DFT (r2SCAN) gives La<sub>3</sub>LuSe<sub>4</sub>F<sub>4</sub> (space group Imm2, #44) a highest zone-centre vibration of the computed cell of 427.8 cm⁻¹ and an energy of mixing from LuSeF and LaSeF in the Cmcm structure of 25.67 meV/atom.

BEEF-vdW predicts that Zn2Si (space group Fm-3m) has a highest zone-centre vibration of the computed cell of 285.6 cm⁻¹.

rVV10 gives ordered CaOBr<sub>0.75</sub>Cl<sub>0.25</sub> (space group Cm, #8) a highest zone-centre vibration of the computed cell of 810.9 cm⁻¹ and an energy of mixing from CaOCl and CaOBr in the C2/m structure of 0.928 meV/atom.

MACE-MPA-0 (machine-learned potential) predicts that AuLaO<sub>2</sub> (space group P2<sub>1</sub>/m, #11) has a highest zone-centre vibration of the computed cell of 589.4 cm⁻¹.

N12 gives CdCl<sub>3</sub> (space group C2, #5) (remark: doubtful: it relaxed to a cell whose proportions differ from the given one's by over 8%) a highest zone-centre vibration of the computed cell of 285.8 cm⁻¹.

MACE-MPA-0 (machine-learned potential) gives Ca<sub>2</sub>TaO<sub>3</sub> (space group C2/m, #12) a highest zone-centre vibration of the computed cell of 426.6 cm⁻¹.

DFT (r2SCAN) predicts that ordered Mg<sub>0.25</sub>Cd<sub>0.75</sub>S (space group P-43m, #215) has a highest zone-centre vibration of the computed cell of 330.5 cm⁻¹ and an energy of mixing from MgS and CdS in the F-43m structure of 0.711 meV/atom.

DFT-PBEsol predicts that Lu<sub>3</sub>InGaN<sub>5</sub> (space group Imm2, #44) has a highest zone-centre vibration of the computed cell of 603.5 cm⁻¹.

DFT (r2SCAN) gives Ba<sub>4</sub>Y<sub>3</sub>LuO<sub>10</sub> (space group Cm, #8) a highest zone-centre vibration of the computed cell of 647.7 cm⁻¹ and an energy of mixing from Ba2Lu2O5 and Ba2Y2O5 in the Ima2 structure of -1.945 meV/atom.

DFT (r2SCAN) predicts that Pb2HgS2Se (space group P1) has a highest zone-centre vibration of the computed cell of 263.9 cm⁻¹.

DFT (r2SCAN) gives HfPb<sub>3</sub>O<sub>8</sub> (space group Immm, #71) a highest zone-centre vibration of the computed cell of 701.5 cm⁻¹.

DFT (r2SCAN) predicts that SrGa (space group C2/m) has a highest zone-centre vibration of the computed cell of 227.9 cm⁻¹.

DFT (r2SCAN) predicts that NaAlHf<sub>2</sub>O<sub>6</sub> (space group R3, #146) has a highest zone-centre vibration of the computed cell of 806.4 cm⁻¹.

DFT-PBEsol gives ordered Cs<sub>0.5</sub>Rb<sub>0.5</sub>AuF<sub>4</sub> (space group Imm2, #44) a highest zone-centre vibration of the computed cell of 585.6 cm⁻¹.

hybrid DFT (HSE06) predicts that Zn<sub>6</sub>TaV<sub>3</sub>O<sub>16</sub> (space group Cm, #8) has a highest zone-centre vibration of the computed cell of 916.9 cm⁻¹ and an energy of mixing from Zn3V2O8 and Zn3Ta2O8 in the Cmce structure of -0.998 meV/atom.

rVV10 gives NiAl<sub>2</sub>S<sub>4</sub> (space group C2/m, #12) (at the lattice parameters of NiGa<sub>2</sub>S<sub>4</sub>) a highest zone-centre vibration of the computed cell of 541.2 cm⁻¹ and a largest spin moment on one atom of 1.262 μB.